DFT results

According to PBEsol on HSE06 geometries, a nearest-neighbor v$_{As}$–v$_{Ga}$ pair in zinc-blende gallium monoarsenide (F$\bar{4}$3m) (charge +1, spin 1/2, about Cs symmetry, nucleus: As with 4 Ga at 2.45 to 2.47 Å, 4.06 Å from the atom with the most spin) (remark: sensitive to the k-mesh; the isotropic part lacks core polarization; in a test radical the isotropic part was over 25% off the all-electron value) has an isotropic part of the ⁷⁵As hyperfine interaction of 12.9 MHz and an axial hyperfine interaction parameter b for ⁷⁵As (where A∥ = a + 2b) of 15.8 MHz.